Computed values

Y2Co12P7 in P-6, #174, point defect Ta_{Y} (15-fold site), sublattice concentration 1/4 by DFT (PBEsol) → density of electronic states g(E) within roughly 0.4 eV on either side of the Fermi level 0.726 states/eV per atom, spin polarisation of the electronic states near the Fermi level -15.38 %, total magnetic moment per cell 9.049 Bohr magnetons, maximum site-projected spin moment 0.821 Bohr magnetons
1T-platinum diselenide in P-3m1, #164, point defect Lu_{Pt}, sublattice concentration 1/9 by SevenNet-0 (machine-learned potential) (remark: doubtful: it includes the strain energy of another functional's geometry) → substitution energy -2.58 eV
In6P4AsSb in P3m1, #156, neutral point defect Sb_{In} (site 5 of 6), cell size N_atoms = 36 by DFT-LDA (remark: doubtful) → total magnetic moment per cell 0.000 Bohr magnetons
ScGaO3 in P63/mmc, (10-10) surface, 5.7 Å film by DFT (PBEsol) → computed Eg 1.41 eV
BaSrZrTiO6 in F-43m by SevenNet-0+D3(BJ) (machine-learned potential) → Debye temperature from elastic constants 549.0 K
ordered Sc3AsSe0.5S1.5 in C2, #5 by PET-OMAD-S (machine-learned potential) → atomic volume 18.4 Å^3/atom
HfMn2P2 in I4/mmm, (100) surface, 7.6 Å film by r2SCAN meta-GGA (remark: doubtful) → magnetic moment per atom 0.39 μ_B/atom
Sc3Ir2In3 (10-10) in P-62m, #189, slab thickness = 12.8 Å by r2SCAN meta-GGA (remark: doubtful) → density of electronic states g(E) within roughly 0.2 eV on either side of the Fermi level 0.617 states/eV per atom
FeNiTe, point defect Mn_{Fe} in a sheet, sublattice concentration 1/8 by DFT (PBEsol) (remark: doubtful) → total magnetic moment per cell 20.05 Bohr magnetons
MnP-type platinum silicide, point defect Al_{Pt}, sublattice concentration 1/16 by WC (remark: doubtful) → density of electronic states g(E) within roughly 0.4 eV on either side of the Fermi level 0.267 states/eV per atom
scrutinyite (lead dioxide), point defect Se_{Pb}, sublattice concentration 1/8 by optB86b-vdW (remark: doubtful: it includes the strain energy of another functional's geometry) → substitution energy 1.40 eV
B2 CoAl in Pm-3m by DFT (PBEsol) → density of electronic states g(E) within roughly 0.4 eV on either side of the Fermi level 0.477 states/eV per atom